Simulation summary

compound  case  method  remark  mean length of the O-W bonds to the surface [Å]  mean length of the C-W bonds to the surface [Å]  mean Bader charge of a molecule's largest adsorbed fragment [e]  change in the cell's dipole moment from the uninhibited surface (positive if its positive end points outward) [e Å]
bare W(110) surface  full inhibitor layer of CF3COOH (bound by CF3COOH → C2OF3* + O* + ½ H2), grafting density 3.4 molecules/nm², 1.48 nm² simulation cell  r2SCAN+rVV10  the first product reacted further  2.10  2.27  -1.36  -0.84